Simulation summary

Q: What does r2SCAN with spin–orbit coupling give for ZrK2I2Cl4 in I4/mmm?
A: The spin splitting ΔE_VB is 0.00 meV, the linear-in-k valence-band spin-splitting parameter is 0.00 eV Å, the conduction-electron spin splitting is 0.00 meV and the k-linear conduction-band spin-splitting coefficient is 0.00 eV Å.

Task: estimate the r2SCAN with spin–orbit coupling result for LaSbO2Se in Cmcm.
Answer: spin splitting ΔE_VB 0.00 meV, linear-in-k valence-band spin-splitting parameter 0.00 eV Å, conduction-electron spin splitting 0.00 meV and k-linear conduction-band spin-splitting coefficient 0.00 eV Å

Q: What does r2SCAN with spin–orbit coupling give for SbSeI in Pnma?
A: The spin splitting ΔE_VB is 0.00 meV, the linear-in-k valence-band spin-splitting parameter is 0.00 eV Å, the conduction-electron spin splitting is 0.00 meV and the k-linear conduction-band spin-splitting coefficient is 0.00 eV Å.

Task: estimate the r2SCAN with spin–orbit coupling result for KBrF in I4/mmm.
Answer: spin splitting ΔE_VB 0.00 meV, linear-in-k valence-band spin-splitting parameter 0.00 eV Å, conduction-electron spin splitting 0.00 meV and k-linear conduction-band spin-splitting coefficient 0.00 eV Å

Q: What does r2SCAN with spin–orbit coupling give for Y4GeO8 in Pnma?
A: The spin splitting ΔE_VB is 0.00 meV, the linear-in-k valence-band spin-splitting parameter is 0.00 eV Å, the conduction-electron spin splitting is 0.00 meV and the k-linear conduction-band spin-splitting coefficient is 0.00 eV Å.

Task: estimate the r2SCAN with spin–orbit coupling result for Be4H7F in Pmn21.
Answer: spin splitting ΔE_VB 0.00 meV and conduction-electron spin splitting 0.00 meV

Task: estimate the r2SCAN with spin–orbit coupling result for Cs2GeOS2 in C2/m.
Answer: spin splitting ΔE_VB 0.00 meV, linear-in-k valence-band spin-splitting parameter 0.00 eV Å, conduction-electron spin splitting 0.00 meV and k-linear conduction-band spin-splitting coefficient 0.00 eV Å

Q: What does r2SCAN with spin–orbit coupling give for SnSe2 in R-3m?
A: The spin splitting ΔE_VB is 0.00 meV, the linear-in-k valence-band spin-splitting parameter is 0.00 eV Å, the conduction-electron spin splitting is 0.00 meV and the k-linear conduction-band spin-splitting coefficient is 0.00 eV Å.

Q: What does r2SCAN with spin–orbit coupling give for HgSnBrCl in Pm?
A: The spin splitting ΔE_VB is 58 meV and the conduction-electron spin splitting is 62 meV.

Task: estimate the r2SCAN with spin–orbit coupling result for Pt4SrP6 in C2/c.
Answer: spin splitting ΔE_VB 0.00 meV, linear-in-k valence-band spin-splitting parameter 0.00 eV Å, conduction-electron spin splitting 0.00 meV and k-linear conduction-band spin-splitting coefficient 0.00 eV Å

Q: What does r2SCAN with spin–orbit coupling give for ordered Cs0.5Rb1.5MgSn in Pm?
A: The spin splitting ΔE_VB is 0.00 meV, the conduction-electron spin splitting is 4 meV and the k-linear conduction-band spin-splitting coefficient is 0.27 eV Å.

Q: What does r2SCAN with spin–orbit coupling give for VO3H in P2_1/m?
A: The spin splitting ΔE_VB is 0.00 meV, the linear-in-k valence-band spin-splitting parameter is 0.00 eV Å, the conduction-electron spin splitting is 0.00 meV and the k-linear conduction-band spin-splitting coefficient is 0.00 eV Å.

Q: What does r2SCAN with spin–orbit coupling give for La2ZnS4 in Pnma?
A: The spin splitting ΔE_VB is 0.00 meV, the linear-in-k valence-band spin-splitting parameter is 0.00 eV Å, the conduction-electron spin splitting is 0.00 meV and the k-linear conduction-band spin-splitting coefficient is 0.00 eV Å.

Q: What does r2SCAN with spin–orbit coupling give for Ga2AgNaCl8 in P-3?
A: The spin splitting ΔE_VB is 0.00 meV, the linear-in-k valence-band spin-splitting parameter is 0.00 eV Å, the conduction-electron spin splitting is 0.00 meV and the k-linear conduction-band spin-splitting coefficient is 0.00 eV Å.

Q: What does r2SCAN with spin–orbit coupling give for SrGe3Se4 in Pm?
A: The spin splitting ΔE_VB is 33 meV, the linear-in-k valence-band spin-splitting parameter is 0.53 eV Å, the conduction-electron spin splitting is 16 meV and the k-linear conduction-band spin-splitting coefficient is 0.48 eV Å.

Task: estimate the r2SCAN with spin–orbit coupling result for Li2CuTaSe4 in P-42m.
Answer: spin splitting ΔE_VB 0.00 meV, conduction-electron spin splitting 11 meV and k-linear conduction-band spin-splitting coefficient 0.25 eV Å

Q: What does r2SCAN with spin–orbit coupling give for AuPt2S4 in P2/m?
A: The spin splitting ΔE_VB is 0.00 meV, the linear-in-k valence-band spin-splitting parameter is 0.00 eV Å, the conduction-electron spin splitting is 0.00 meV and the k-linear conduction-band spin-splitting coefficient is 0.00 eV Å.

Q: What does r2SCAN with spin–orbit coupling give for SnHfO4 in I-4m2?
A: The spin splitting ΔE_VB is 9 meV and the conduction-electron spin splitting is 0.00 meV.

Task: estimate the r2SCAN with spin–orbit coupling result for AgCeKS3 in Cmcm.
Answer: spin splitting ΔE_VB 0.00 meV, linear-in-k valence-band spin-splitting parameter 0.00 eV Å, conduction-electron spin splitting 0.00 meV and k-linear conduction-band spin-splitting coefficient 0.00 eV Å

Q: What does r2SCAN with spin–orbit coupling give for Mo4Li2O13 in P-1?
A: The spin splitting ΔE_VB is 0.00 meV, the linear-in-k valence-band spin-splitting parameter is 0.00 eV Å, the conduction-electron spin splitting is 0.00 meV and the k-linear conduction-band spin-splitting coefficient is 0.00 eV Å.

Q: What does r2SCAN with spin–orbit coupling give for Ca3Na2Si3O10 in C2/c?
A: The spin splitting ΔE_VB is 0.00 meV, the linear-in-k valence-band spin-splitting parameter is 0.00 eV Å, the conduction-electron spin splitting is 0.00 meV and the k-linear conduction-band spin-splitting coefficient is 0.00 eV Å.

Q: What does r2SCAN with spin–orbit coupling give for VNCl4 in P-1?
A: The spin splitting ΔE_VB is 0.00 meV, the linear-in-k valence-band spin-splitting parameter is 0.00 eV Å, the conduction-electron spin splitting is 0.00 meV and the k-linear conduction-band spin-splitting coefficient is 0.00 eV Å.

Task: estimate the r2SCAN with spin–orbit coupling result for LuInB2O6 in R-3.
Answer: spin splitting ΔE_VB 0.00 meV, linear-in-k valence-band spin-splitting parameter 0.00 eV Å, conduction-electron spin splitting 0.00 meV and k-linear conduction-band spin-splitting coefficient 0.00 eV Å

Task: estimate the r2SCAN with spin–orbit coupling result for SnAc2Br8 in C2/m.
Answer: spin splitting ΔE_VB 0.00 meV, linear-in-k valence-band spin-splitting parameter 0.00 eV Å, conduction-electron spin splitting 0.00 meV and k-linear conduction-band spin-splitting coefficient 0.00 eV Å

Task: estimate the r2SCAN with spin–orbit coupling result for Ca2SiO4 in P21/c.
Answer: spin splitting ΔE_VB 0.00 meV, linear-in-k valence-band spin-splitting parameter 0.00 eV Å, conduction-electron spin splitting 0.00 meV and k-linear conduction-band spin-splitting coefficient 0.00 eV Å

Q: What does r2SCAN with spin–orbit coupling give for C10H9NO in P2_1?
A: The spin splitting ΔE_VB is 0.00 meV and the conduction-electron spin splitting is 0.00 meV.

Task: estimate the r2SCAN with spin–orbit coupling result for CsKSrI4 in I4mm.
Answer: spin splitting ΔE_VB 4 meV and conduction-electron spin splitting 0.00 meV

Q: What does r2SCAN with spin–orbit coupling give for ZnRb6Cl8 in R-3?
A: The spin splitting ΔE_VB is 0.00 meV, the linear-in-k valence-band spin-splitting parameter is 0.00 eV Å, the conduction-electron spin splitting is 0.00 meV and the k-linear conduction-band spin-splitting coefficient is 0.00 eV Å.

Q: What does r2SCAN with spin–orbit coupling give for La2SiCl2 in R-3m?
A: The spin splitting ΔE_VB is 0.00 meV, the linear-in-k valence-band spin-splitting parameter is 0.00 eV Å, the conduction-electron spin splitting is 0.00 meV and the k-linear conduction-band spin-splitting coefficient is 0.00 eV Å.

Q: What does r2SCAN with spin–orbit coupling give for Sr2GeSe2S2 in P2_1/m?
A: The spin splitting ΔE_VB is 0.00 meV, the linear-in-k valence-band spin-splitting parameter is 0.00 eV Å, the conduction-electron spin splitting is 0.00 meV and the k-linear conduction-band spin-splitting coefficient is 0.00 eV Å.

Q: What does r2SCAN with spin–orbit coupling give for C8H8CdN6S2 in P2_1/c?
A: The spin splitting ΔE_VB is 0.00 meV, the linear-in-k valence-band spin-splitting parameter is 0.00 eV Å, the conduction-electron spin splitting is 0.00 meV and the k-linear conduction-band spin-splitting coefficient is 0.00 eV Å.

Q: What does r2SCAN with spin–orbit coupling give for CaAg2SiF8 in P2/m?
A: The spin splitting ΔE_VB is 0.00 meV, the linear-in-k valence-band spin-splitting parameter is 0.00 eV Å, the conduction-electron spin splitting is 0.00 meV and the k-linear conduction-band spin-splitting coefficient is 0.00 eV Å.